| compound | symmetry | case | functional | remark | result | lab value |
|---|---|---|---|---|---|---|
| (11-20)-oriented bcc vanadium surface | - | film thickness 10.7 Å | rev-vdW-DF2 | - | work function φ 4.9 eV | V (Im-3m): work function 4.45 eV (polycrystal, preferred literature value) |
| magnesium sesquicarbide | C2/m, monoclinic | P substitutional on C (PC) (5-fold site), substitution level 1/24 | PBEsol+D3(BJ) | doubtful: it includes the strain energy of another functional's geometry | substitution energy 1.0 eV | - |
| (1 0 0)-oriented WTiO3 surface | C2/m, monoclinic | film thickness 10.4 Å | DFT (PBEsol) | - | work function φ 4.2 eV | - |
| InCaSrN | Cmcm, orthorhombic | - | BLYP | - | density of states within about 0.2 eV of the Fermi energy 0.329 states/eV per atom | - |
| Mo2Te3Se | - | sheet | DFT (LDA) | doubtful | E_vac − E_CBM 3.9 eV | - |
| Al3Pt2Sr2 | C2/m, monoclinic | - | PET-MAD-S 1.6 (machine-learned potential) | - | bulk modulus B 70 GPa | - |
| BaLaS2F | P4/nmm | (100) surface, 8.3 Å film | MS0 | - | E_vac − E_CBM 3.2 eV | - |
| ZnMg2O3 | P42/mmc, tetragonal | Li substitutional on Zn (LiZn), substitution level 1/4 | DFT (PBEsol) | - | cell spin magnetic moment 1 μ_B; largest local magnetic moment (spin contribution) 0.121 μ_B | - |